DFT results

compound & case & method & remark & mean reaction energy, ΔE_rxn, per molecule [eV] & reaction energy for returning the most weakly bound molecule to the layer [eV] \\
\hline
bare copper(111) & full inhibitor layer of 2,2,6,6-tetramethyl-3,5-heptanedione (enol) (bound by Hthd → C11H19O2* + ½ H2), lateral cell area 1.48 nm², 1.3 molecules per square nanometre & optB88-vdW//r2SCAN+rVV10 & r2SCAN+rVV10 missed its lab check on layers' densities and losses & -0.70 & -0.72 \\